We ran r2SCAN+rVV10 on (diisopropylamino)silane adsorbed on a full inhibitor layer of aniline (bound by aniline → C6H6N* + ½ H2; 2.7 per nm²) on bare W(110) surface (surface cell area 1.48 nm²) (remark: the inhibitors move aside, over an unknown barrier) and found that its nearest-neighbour distance from the molecule's H to surface W is 1.82 Å, its nearest-neighbour distance from the molecule's Si to surface W is 2.56 Å, its Δz of the precursor's Si from the undisturbed layer's top heavy atom, positive above it is -2.6 Å and its Bader net charge of the adsorbate is -0.55 e.
We ran transition-state theory on HSE06-D3(BJ)//r2SCAN+rVV10 on the reaction F* + Hf(MeCp)2Me(OMe) → OMe* + Hf(MeCp)2MeF (Hf(MeCp)2Me(OMe) = methoxo(methyl)bis(methylcyclopentadienyl)hafnium) on amorphous SiO2 surface with 4.1 F atoms per nm² (surface cell area 1.45 nm², p = 10 Pa) (remark: r2SCAN+rVV10 missed its lab check on sticking probabilities; a higher saddle may lie on the way; an unconfirmed saddle; from a constrained structure, not a true saddle; one patch of a glass that a learned potential made; the slab has a lower form) and found that its log10 of the back-reaction rate constant in s⁻¹ at 250 °C is 2.5 and its log10 of the reactive uptake coefficient at 250 °C is -8.1.
We ran transition-state theory on optB88-vdW//r2SCAN+rVV10 on the reaction [CH3O]* + Mo(cht)(CO)3 → [CH3O]Mo(cht)(CO)2* + CO (Mo(cht)(CO)3 = tricarbonyl(cycloheptatriene)molybdenum) at a full inhibitor layer of trimethoxy(propyl)silane (bound by Si(nPr)(OMe)3 → SiC5H13O2* + CH3O*; 1.7 per nm²) on bare TiN(100) (1.78 nm² cell, gas at 10 Pa) (remark: not checked against measurements; a spectator ligand has slipped on or left its metal; an unconfirmed saddle; the separated products may be too high; with estimated vibrations) and found that its log₁₀ of the net reaction rate per surface site (s⁻¹) at 150 °C, side reactions ignored is -13.4, its log₁₀ of the net reaction rate per surface site (s⁻¹) at 250 °C, side reactions ignored is -11.5 and its log₁₀ of the net reaction rate per surface site (s⁻¹) at 350 °C, side reactions ignored is -10.1.
We ran HSE06-D3(BJ)//r2SCAN+rVV10 on the reaction O-H* + Hf(NMe2)4 → O-Hf(NMe2)3* + HNMe2 (Hf(NMe2)4 = tetrakis(dimethylamido)hafnium) at a full inhibitor layer of butyl(dimethylamino)dimethylsilane (bound by SiMe2(nBu)(NMe2) + H* → SiC6H15* + C2H7N; 2.5 per nm²) on amorphous HfO2 with 6.7 OH per nm² (1.19 nm² cell) (remark: not checked against measurements; a surface atom is drawn up, over an unknown barrier; one patch of a glass that a learned potential made) and found that its E(adsorbed products) − E(separated reactants) is 1.43 eV.
We ran rev-vdW-DF2//r2SCAN+rVV10 on the reaction MoF6 → MoF4* + F* + F* at a full inhibitor layer of butanal (bound by butanal → C4H7O* + ½ H2; 5.9 per nm²) on bare Mo(110) (1.54 nm² cell) (remark: not checked against measurements; the inhibitors move aside, over an unknown barrier) and found that its E(adsorbed products) − E(separated reactants) is -1.93 eV.
When the reaction HfCp(NMe2)3 → Hf(C5H5)(NMe2)2* + NMe2* (HfCp(NMe2)3 = (cyclopentadienyl)tris(dimethylamido)hafnium) on bare Pt(111) surface (surface cell area 1.07 nm²) is calculated with RPBE//r2SCAN+rVV10 (remark: r2SCAN+rVV10 missed its lab check on barriers; crowded by its periodic images; its electronic state is in doubt; other bonds change too; the saddle covers only part of the step; the saddle may be that of another motion), the transition-state energy relative to the adsorbed state is 0.25 eV and the TS energy relative to separated reactants is 1.15 eV.
When the reaction Ru(EtCp)* + H2 → RuH* + EtCpH on amorphous Ta2O5 with 4.7 OH per nm², carrying the product of O-H* + Ru(EtCp)(dmpd) → O-Ru(EtCp)* + Hdmpd (1.27 nm² cell, gas at 10 Pa) is calculated with transition-state theory on r2SCAN+rVV10 (remark: not checked against measurements; a bond of the adsorbed molecule is much longer than in the gas; a structure isn't fully relaxed; from a constrained structure, not a true saddle; one patch of a glass that a learned potential made; the precursor's own reaction is doubtful; the slab has a lower form; with estimated vibrations), the log₁₀ of the net reaction rate per surface site (s⁻¹) at 150 °C, side reactions ignored is -40.5, the log₁₀ of the net reaction rate per surface site (s⁻¹) at 250 °C, side reactions ignored is -31.3, the log₁₀ of the net reaction rate per surface site (s⁻¹) at 350 °C, side reactions ignored is -25.1 and the log₁₀ of the net reaction rate per surface site (s⁻¹) at 450 °C, side reactions ignored is -20.6.
We ran transition-state theory on optB88-vdW//r2SCAN+rVV10 on the reaction N-H* + Ru(dmpd)2 → N-Ru(dmpd)* + Hdmpd (Ru(dmpd)2 = bis(2,4-dimethylpentadienyl)ruthenium) on amorphous Si3N4 surface with 4.3 NH2 nm⁻² and 4.3 NH nm⁻² (surface cell area 1.16 nm², p = 10 Pa) (remark: r2SCAN+rVV10 missed its lab check on sticking probabilities; its edge-sharing tetrahedra may be unusually reactive; one patch of a glass that a learned potential made; the slab has a lower form) and found that its log10 of the reactive uptake coefficient at 250 °C is -6.7.